When a surface Ni atom (bonded to 5 Si, and to Ta of the adsorbate; level with the adsorbate-free surface's top heavy atom) beside reacted Ta(NMe2)5 (split into C8H24N4Ta (on Ni and Si) and C2H6N (on Ni and Si)) on pristine (010) facet of Pnma NiSi (smallest lattice constant b) (coverage 0.44 per nm²) is calculated with r2SCAN+rVV10 (remark: the thin slab distorts; the surface is metastable, as it has a lower form; other products may be lower), the shortest bond length Ni-Si is 2.30 Å, the longest bond length Ni-Si is 2.59 Å and the bond length Ni-Ta (to the adsorbate) is 2.80 Å.
We ran rev-vdW-DF2//r2SCAN+rVV10 on the ligand transfer F* + B(NMe2)3 → NMe2* + BF(NMe2)2, which hands NMe2 to a top Ga atom (originally bonded to 3 F and 2 O) on fluorinated (010)-oriented beta-phase Ga2O3, fluorine areal density 11.6×10¹⁴ cm⁻² (1.37 nm² cell) (remark: not checked against measurements; the surface is metastable, as it has a lower form) and found that its energy of the most strongly bound state found (relative to the separated reactants) is -1.98 eV and its reaction energy (from the most strongly bound state found to the separated products) is 0.82 eV.
We ran optB86b-vdW on r2SCAN geometries on bismuth impurity atoms dissolved in titanium carbide (TiC) (Fm-3m) (rich limits set by the pure elements or spontaneous vacancies, ignoring other compounds) (remark: the same calculation in r2SCAN missed its lab check) and found that its equilibrium activation energy of diffusion by C vacancies, from its most stable site (Ti-rich) is 2.99 eV and its equilibrium activation energy of diffusion by C vacancies, from its most stable site (C-rich) is 4.20 eV.
We ran r2SCAN on HSE06 geometries on Ga on Al's site next to N on O's site in α-Al2O3 (R-3c) (charge 0, spin 1/2, about C1 symmetry, nucleus: Al with 5 O at 1.86 to 2.00 Å and 1 N at 1.89 Å, 1.89 Å from the atom with the most spin) and found that its quadrupole coupling eQVzz/h of ²⁷Al is -6.10 MHz and its net spin on the atom (in its Voronoi cell) is -0.001 electrons.
When an In atom (bonded to 6 O; 2.63 Å from the defect) at interstitial H (charge -1; as a hydroxyl; nearest metals Zn at 2.2 Å, In at 2.4 Å, In at 2.6 Å, Zn at 2.7 Å and Zn at 2.8 Å) in amorphous In-Ga-Zn oxide (In:Ga:Zn = 2:1:3) is calculated with r²SCAN (remark: such values missed their lab check, which had only other elements; a learned potential made the glass; it may ionize in a larger cell; metals trap two of the electrons, and in HSE06 such forms are almost never as stable as charge +1), the quadrupole coupling C_Q of ¹¹⁵In is -214 MHz and the field-gradient asymmetry η is 0.53.
We ran HSE06 on an O atom (bonded to 2 Al at 1.87 to 1.90 Å and 1 Ge at 1.91 Å; 3.4 Å from the defect's centre; 1.3 Å into the amorphous Al2O3 from the interface) at a Ge dangling bond (backed by three Ge) with N in place of the Ge (charge -1; spin moment 1 μB; 1.1 Å into the Ge from the interface) in a stack of (001)Ge/Al2O3 structure (remark: one small model of the interface) and found that its intrinsic-atomic-orbital (IAO) charge of O (ground state) is -0.85 e.
We ran rev-vdW-DF2//r2SCAN+rVV10 on the etch step (*Ge)SiBr3 → *GeBr + SiBr2(g) (SiBr2 leaving) on Ge(111) surface with each topmost Ge atom bonded to one H atom (1.25 nm² cell) (remark: not checked against measurements) and found that its reaction energy (to the adsorbed products, before desorption) is 1.24 eV.
We ran CCSD(T)//ωB97X-D3(BJ) on gaseous BCl2(OSiMe3) (name: dichloro(trimethylsiloxy)borane) (remark: not checked against measurements) and found that its vertical ionization energy is 10.93 eV and its adiabatic ionization energy is 9.81 eV.